Computed values

Co1 Ni2 Si6 (Immm) was studied in r2SCAN meta-GGA, where its average DOS within approximately ±0.2 eV of the Fermi level equals 0.126 states/eV per atom. Within r2SCAN meta-GGA, the (100) surface of Mo1 W1 (Cmmm) (11.1 Å thick film) is found to have an average DOS within approximately ±0.2 eV of the Fermi level of 0.867 states/eV per atom. The (11-20) surface of C2 Ta1 Ti1 (R-3m) (6.2 Å thick film) was studied in r2SCAN meta-GGA, where its average DOS within approximately ±0.2 eV of the Fermi level equals 0.438 states/eV per atom. Within rSCAN, fcc Cu is found to have an average DOS within approximately ±0.2 eV of the Fermi level of 0.282 states/eV per atom and an avg. Fermi velocity vF of 11.58 10⁵ m/s. Within DFT (PBE), a freestanding sheet of Cr1 Nb1 S2 Se2 (P2/m) (N = 2 layers) is found to have an average DOS within approximately ±0.2 eV of the Fermi level of 0.344 states/eV per atom, a spin polarisation of the electronic states near the Fermi level of 15.00 % and a maximum site-projected spin moment of 2.845 μ_B. The (110) surface of Au2 Mn1 (I4/mmm) (11.8 Å thick film) was studied in DFT (PBE), where its average DOS within approximately ±0.2 eV of the Fermi level equals 0.436 states/eV per atom, its spin polarisation of the electronic states near the Fermi level equals -26.46 % and its maximum site-projected spin moment equals 4.134 μ_B. The (001) surface of Co (Fm-3m) (6.9 Å film) was studied in DFT (PBEsol), where its average DOS within approximately ±0.2 eV of the Fermi level equals 1.222 states/eV per atom, its spin polarisation of the electronic states near the Fermi level equals -75.85 % and its maximum site-projected spin moment equals 1.796 μ_B. The (10-10) surface of Mg2 Pt1 Si1 (P6_3/mmc) (3.7 Å thick film) was studied in DFT (PBEsol), where its average DOS within approximately ±0.2 eV of the Fermi level equals 0.490 states/eV per atom.